- substitutional S at the Si site 0.4 Å below the Sc-terminated ScSi(010) surface, lattice constants c < a < b, S shifts off the site in the relaxed structure: RPBE on rescaled rev-vdW-DF2 geometries (remark: the same calculation in rev-vdW-DF2 missed its lab check on pure metals) reaction energy for substituting S for Si, consuming H2S(g) and releasing H2(g) and Si(s) -1.37 eV
- substitutional Sc at the Si site 4.4 Å below the Co/Si-terminated CoSi(100) surface: r2SCAN+rVV10 on rescaled rev-vdW-DF2 geometries (remark: the same calculation in rev-vdW-DF2 missed its lab check on pure metals; the slab may have a lower magnetic state; the clean slab may be magnetic) Sc_Si defect formation energy with chemical potentials from solid Sc and solid Si 1.10 eV